Computed values

## Nb-Zn-Tl compound NbZn2Tl [P4/mmm]
PBEsol+DMFT results
largest paramagnetic-state d-shell local moment at long times: 0.075 μ_B
maximum instantaneous local moment of a d shell: 1.757 μ_B
mass enhancement factor: 1.107

## TiTa2 [P63/mmc]
DFT (r2SCAN) results
cell volume per atom: 18.6 Å^3/atom

## Y-Tl compound Y3Tl [Pm-3m]
DFT (PBEsol) results
bulk modulus K: 52 GPa

## Ir5Ru7 [P3m1]
PBEsol+DMFT results
largest paramagnetic-state d-shell local moment at long times: 0.118 μ_B
maximum instantaneous local moment of a d shell: 1.586 μ_B
mass enhancement factor: 1.109

## magnesium zinc mercury sulfide (MgZn3Hg2S6) [P1]
MACE-MPA-0 (machine-learned potential) results
remark: without LO-TO splitting
top zone-centre optical mode: 324 cm^-1

## Fe-Co compound Fe3Co [Immm]
MEAM (force field) results
wavenumber of the lowest-lying optical phonon at the Brillouin zone centre (negative if imaginary): 81.81 cm^-1

## Ti-Co-Pt compound TiCo4Pt [F-43m], biaxially strained by -0.5% in the (111) plane
PBEsol+DMFT results
largest paramagnetic-state d-shell local moment at long times: 0.633 μ_B
maximum instantaneous local moment of a d shell: 1.609 μ_B
mass enhancement factor: 1.925

## Zr2NiGeSi [C2/m]
DFT (r2SCAN) results
a-axis length: 9.883 angstrom
unit-cell parameter b: 3.906 angstrom
c: 9.618 angstrom
density: 6.928 g cm⁻³
average distance from each atom to its closest neighbor: 2.499 angstrom
conventional unit cell angle β: 118.0 °

## Ni-Cu-Zn compound Ni3Cu2Zn3 [Immm], biaxially strained by -3% in the (001) plane
SOGGA results
density of states N(E) averaged over approximately EF ± 0.2 eV: 0.347 states/eV per atom

## Sr2Ca2SbBiSe [I4mm]
DFT (PBEsol) results
conduction-band effective mass: 0.25 m0

## ordered Cd0.25Hg0.75S [R3m], +1.2% [11-20] uniaxial strain
DFT (PBEsol) results
E(ε) − E(0): 0.480 meV atom⁻¹
uniaxial normal stress (compression negative): 0.551 GPa

## Cd3Be2S3Te2 [I-4m2]
DFT (PBEsol) results
remark: without LO-TO splitting
top zone-centre optical mode: 489 cm^-1

## MgPb3Se2Te2 [Cmmm]
SCAN results
remark: doubtful: it includes the strain energy of another functional's geometry
heat of formation: -0.59 eV atom⁻¹

## Hf2SeS [P-3m1]
DFT (r2SCAN) results
density of states N(E) averaged over approximately EF ± 0.4 eV: 0.323 states/eV per atom

## InSb (indium antimonide) [P-6m2], at the lattice parameters of InBi
hybrid DFT (HSE06) results
remark: doubtful: it relaxed to a cell whose proportions differ from the given one's by over 8%
calculated Eg: 0.00 eV
experiment: unstrained InSb (ZnS type, F-43m): band gap 0.17 eV (298 K)

## Pt-Pd-Ni compound PtPdNi2 [R-3m], nonmagnetic calculation
DFT (r2SCAN) results
calculated Eg: 0.00 eV

## Ti5Pd [P4/mmm]
DFT (r2SCAN) results
a-axis length: 2.919 angstrom
c: 11.78 angstrom
density: 5.723 g cm⁻³
average distance from each atom to its closest neighbor: 2.820 angstrom
smallest first-neighbour distance of palladium: 2.773 angstrom
longest Pd bond length in the first coordination shell: 2.919 angstrom

## Hf5MoC6 [C2/m]
DFT (r2SCAN) results
calculated Eg: 0.00 eV

## Sc-Ru-Pd-Zn compound Sc4RuPd2Zn [R-3m]
DFT (r2SCAN) results
bulk modulus K: 115 GPa

## Sc5Ga4 [C2/m]
r²SCAN+SOC results
heat of formation: -0.58 eV atom⁻¹

## ordered In0.5Ga0.25Al0.25Sb [Amm2]
DFT (r2SCAN) results
heat of formation: -0.22 eV atom⁻¹

## C16H30Si2 [P-1], under 0.5 GPa pressure
rVV10 results
remark: without LO-TO splitting
top zone-centre optical mode: 3051 cm^-1

## Hf3Ru2Ni [P4/mmm]
vdW-DF-C09 results
density of states N(E) averaged over approximately EF ± 0.4 eV: 0.643 states/eV per atom

## Kr [P63/mmc]
HSE06+D3 results
conduction-band effective mass: 0.53 m0
experiment: Kr (solid, Fm-3m): electron mass 0.5 m_e (from Wannier series of methyl iodide impurity, impurity absorption spectra)

## PdTe6Br2 [P-1]
rev-vdW-DF2 results
remark: doubtful
a-axis length: 4.191 angstrom

## cubic indium germanate, biaxially strained by +1.5% in the (111) plane
DFT (PBEsol) results
conduction-band effective mass: 0.18 m0

## Cs2HfClBr5 [I4mm]
TASK results
remark: doubtful
conduction-band effective mass: 2.19 m0

## yttrium manganese zirconium sulfide (Y2MnZrS6) [R3], parallel spin configuration
PBEsol+SOC results
max. atomic spin moment ms: 4.156 μ_B
maximum absolute local orbital moment: 0.004 μ_B

## magnesium metasilicate post-perovskite
DD-r²SCANH results
calculated Eg: 8.91 eV
experiment: MgSiO3 (enstatite, Pbca): band gap 8.8 eV (300 K, normal-incidence specular reflectance)

## Ti3Te4 [P63/m]
HSEsol results
cell volume per atom: 25.1 Å^3/atom

## Cd-Au-Zn compound Cd2AuZn3 [R-3m]
PET-OMat-S (machine-learned potential) results
cell volume per atom: 17.8 Å^3/atom

## Ta2Nb3 [I4/mmm]
r²SCAN+SOC results
cell volume per atom: 18.0 Å^3/atom